Calculated properties

compound  space group  functional  formation enthalpy [eV atom⁻¹]
hexagonal Li3Sb  P63/mmc  HSE06  -0.73
Bi1 C2 Na1 O6  R-3  r2SCAN  -1.59
Cl1 F1 Sn1  P4/nmm  r²SCAN+rVV10  -1.82
Br1 F1 Nb2 O4  Cm  r²SCAN+D4  -2.68
Al1 B1 O6 Sc2  C2/m  r2SCAN  -3.40
Ca1 Cd1 Sb2  P21/m  r²SCAN+rVV10  -0.62
Br6 Ir1 Tl1  R-3m  rev-vdW-DF2  -0.31
Cu3PaS4  P-43m  r2SCAN  -0.55